Calculations on the Fe(Ga) defect in IGZO (InGaZnO₄) (#10) (Ga and Zn ordered in rows, charge +1, spin 2, about Cs symmetry, nucleus: Ga with 4 O at 1.87 to 1.91 Å, 3.1 Å from the atom with the most spin) with PBEsol on HSE06 geometries yield a quadrupole coupling eQVzz/h of ⁶⁹Ga of -11.1 MHz and a net spin on the atom (in its Voronoi cell) of 0.005 electrons.